DFT results

With r2SCAN on PBEsol geometries, we obtain for randomly placed Hf atoms on Si sites in NiSi (Pnma) (12.0 per 100 lattice sites, or 24% of the Si sites) (remark: the lattice partly rebuilt itself on relaxing; a cell changed shape, which a film might not allow; not fully relaxed) a density of states at the Fermi level of 0.38 states/(eV atom).

Calculations on an unsupported (112) film with a thickness of 1.13 nm, made of NbAs (niobium arsenide) (#109) (thickness: 10 atomic layers, termination: asymmetric (Nb on top), adsorbate: N (ordered, top side only), coverage: 3.2 atoms/nm²) with RPBE on rescaled r2SCAN geometries (remark: functionals differ widely on its moments) yield a density of states at the Fermi energy per conductor atom of 0.539 states/(eV atom).

With LDA on PBEsol geometries, we obtain for antimony atoms randomly occupying copper lattice sites in Cu (#225) (12.0 for every 100 atomic sites of the perfect crystal) (remark: the lattice partly rebuilt itself on relaxing; a cell changed shape, which a film might not allow) a density of states at the Fermi level of 0.30 states/(eV atom).